Calculated properties

## hexagonal BN, B antisite on the N site, at the measured lattice, charge -1, spin 1/2, about C3v symmetry, nucleus: B with 3 B at 1.57 Å, part of the defect and with the most spin
hybrid DFT (HSE06) results
remark: in a test radical the isotropic part was over 25% off the all-electron value
¹¹B isotropic HFCC: 25.7 MHz
¹¹B anisotropic hyperfine constant b (A∥ = a + 2b): 24.4 MHz

## amorphous 1:3:2 indium-gallium-zinc oxide, Ga atom (bonded to 5 O at 1.87 to 2.01 Å), defect-free quenched configuration #6
LAK on r²SCAN geometries results
remark: such values missed their lab check; a learned potential made the glass
⁷¹Ga C_Q: 9.2 MHz